Computed values

DFT (r2SCAN) run on AgZn4 (C2/m), (001) facet, 11.0-Å-thick slab finished: electronic density of states near the Fermi level (within about 0.2 eV) = 0.254 states/eV per atom
DFT (r2SCAN) run on Nb3TiC2Ge2 (P3m1), (11-20) facet, 6.3-Å-thick slab finished: electronic density of states near the Fermi level (within about 0.2 eV) = 0.434 states/eV per atom
HISS run on CeCoGeH (P4/nmm), (101) facet, 10.4-Å-thick slab finished: electronic density of states near the Fermi level (within about 0.2 eV) = 0.488 states/eV per atom
DFT (r2SCAN) run on SrMgTiPt2 (I-4m2), (100) facet, 8.5-Å-thick slab finished: electronic density of states near the Fermi level (within about 0.2 eV) = 1.024 states/eV per atom